Simulation summary

Crystal & System & Theory & Remark & Real wavenumber along the path with the sheet held still [cm-1] \\
\hline
one H2O molecule on free-standing pristine monolayer InSe & at the transition state for passing through & r2SCAN+rVV10 & bonds of the sheet break open; within the noise & 61 \\